Calculated properties

We ran HSE06 on a vacant Al site near the interface of Si3N4 on both polar faces of Al0.25Ga0.75N (3.2 Å into the Al0.25Ga0.75N from interface 1, the metal face, (0001), of Al0.25Ga0.75N against Si3N4, at a site bonded to 4 N) (remark: one site in one model; a nearby site is lower; a lower state of another sort isn't counted; the defect moves or rebonds away from this site; this method missed its lab check) and found that its -2/-3 CTL relative to the Al0.25Ga0.75N VBM is 2.27 eV, its E_C − E_t (-2/-3, Al0.25Ga0.75N) is 1.46 eV, its E(-2/-3) − E_V, with E_V of amorphous Si3N4 is 1.48 eV and its E_C − E_t (-2/-3, a-Si3N4) is 2.96 eV.

We ran HSE06 on an N vacancy near the interface of SiO2 on the polar faces of Al0.25Ga0.75N (5.9 Å into the Al0.25Ga0.75N from interface 2, the N face, (000-1), of Al0.25Ga0.75N against SiO2, at a site bonded to 2 Al + 2 Ga) (remark: one site in one model; a metastable level; not converged with the cell's size; an unsure charge correction; this method missed its lab check) and found that its +3/+2 CTL relative to the Al0.25Ga0.75N VBM is 1.11 eV, its E_C − E_t (+3/+2, Al0.25Ga0.75N) is 2.61 eV, its E(+3/+2) − E_V, with E_V of amorphous SiO2 is 2.07 eV, its E_C − E_t (+3/+2, a-SiO2) is 5.40 eV, its +2/+1 CTL relative to the Al0.25Ga0.75N VBM is 1.07 eV and its E_C − E_t (+2/+1, Al0.25Ga0.75N) is 2.65 eV.

We ran TASK on interstitial O near the Al2O3/Al0.25Ga0.75N(0001) interface (0.9 Å into the amorphous Al2O3 from interface 1, the Ga face, (0001), of Al0.25Ga0.75N against Al2O3, bonded to 3 Al at charge +1, bonded to 3 Al at charge -2) (remark: one site in one model; the glass itself may hold the carrier; the defect moves or rebonds away from this site; its depth differs with its charge; the same calculation in HSE06 missed its lab check) and found that its +1/0 CTL relative to the Al0.25Ga0.75N VBM is 0.14 eV.